DFT results

At the r²SCAN level, Ga1 Hf6 N4 (Cmcm, no. 63) shows an energy of formation of -1.50 eV per atom.
According to r2SCAN+rVV10, the (211) surface of B2 RhGa (Pm-3m) has a work function of 4.77 eV.
At the r2SCAN+rVV10 level, a (010)-oriented surface of Ag1 Ga1 S3 Zn1 (Cm, no. 8) shows a semilocal electron affinity of 4.32 eV and a semilocal ionisation energy of 5.64 eV.
At the r2SCAN+rVV10, harmonic level, nitronium hexafluoroarsenate (C2/m, no. 12) shows a lowest optical phonon at Γ (negative if imaginary) by r2SCAN of -10 cm⁻¹, a highest phonon at Γ without the LO shift by r2SCAN of 2446 cm⁻¹, a lowest phonon among the waves that double the cell (negative if imaginary) by r2SCAN of -19 cm⁻¹ and a top of the phonon spectrum by r2SCAN of 2465 cm⁻¹.
According to r2SCAN+rVV10, Cu2 Pd1 Te6 (P-31m, no. 162) has a density of 7.78 g/cm³, an energy above competing phases of 21 meV/atom, a cohesive energy of 3.18 eV/atom and a states at Fermi level of 0.49 per eV per atom.
At the DD-r2SCANH level, perovskite praseodymium gallate (remark: 4f levels left out) shows a computed band gap of 6.52 eV.
At the r2SCAN+rVV10 level, Al4 Cd1 P4 Se1 (R3m, no. 160) shows a bulk modulus of 83 GPa.
At the r²SCAN level, Ag3 Cd2 Rb1 (Cmcm, no. 63) shows a shear modulus of 16 GPa and a Young's modulus of 42 GPa.
According to r²SCAN, ordered Ni₃Sn₀.₅Si₀.₅ (P4/mmm, no. 123) has a computed band gap of 0.00 eV.
At the RPBE level, the (0001) surface of Ba5In2Al3Sn (P-6m2) shows an adsorption energy of C by RPBE of 3.61 eV.
At the r2SCAN+rVV10 level, a (100)-oriented surface of Al1 Cl6 I3 (C2/c, no. 15) shows a surface energy of 0.13 J/m².
At the the study of a defect (r2SCAN+rVV10, against HSE06's band edges) level, the point defect Mg_Sc in In1 Sc1 Se2 (R-3m, no. 166) shows a defect's formation energy in mid-gap, under the growth that favours it of -0.17 eV.